Calculated properties

formula	system	theory	remark	forward barrier [eV]	reverse barrier [eV]	reaction energy (final less initial state) [eV]
Ga dangling bond back-bonded to three N atoms near the HfO2/GaN(0001) interface	0.7 Å into the GaN from interface 1, the Ga face, (0001), of GaN against HfO2, total charge +1, reaction: Ga-H + H on an anion → bare Ga + H2	r²SCAN	one path at one site in one model; not checked against measurements	0.70	0.31	0.38